Calculated properties

| Formula | Space group | Functional | Result |
|---|---|---|---|
| cadmium(II) chromate | C2/m | hybrid DFT (HSE06) | theoretical VBM–CBM gap 3.77 eV |
| barium zinc oxide | R3̄m | DFT (r2SCAN) | shear modulus G 12.4 GPa; Young's modulus E 34.5 GPa; Poisson ratio 0.39; ρ_calc 4.39 g cm⁻³; bulk modulus under hydrostatic loading 50.1 GPa; universal elastic anisotropy (A_U) 4.2 |
| C₂₈H₂₂Br₄O₄ | P1̄ | r²SCAN+rVV10 | ⟨V_Bader⟩(C) 9.2 Å³; ⟨V_Bader⟩(H) 6.0 Å³; ⟨V_Bader⟩(O) 15.5 Å³; ⟨V_Bader⟩(Br) 34.6 Å³ |
| Ti2Mo6Al | C2/m | DFT (r2SCAN) | Im ε_inter at ħω = 3 eV 24; Im ε_inter at ħω = 5 eV 14 |
| Al₃Zn₂Ba | P6/mmm | DFT (r2SCAN) | resistivity × MFP, worst axis 12.7 ×10⁻¹⁶ Ω m² |
| CuSmP₂ | I4/mmm | DFT (r2SCAN) | density of states at the Fermi level 0.19 per eV per atom |
| NiZr₅As₃ | P6₃/mcm | DFT (r2SCAN) | Im ε_inter at ħω = 3 eV 13; Im ε_inter at ħω = 5 eV 14 |
| RhPbBa₃O₆ | R3̄c | hybrid DFT (HSE06) | theoretical VBM–CBM gap 0.00 eV |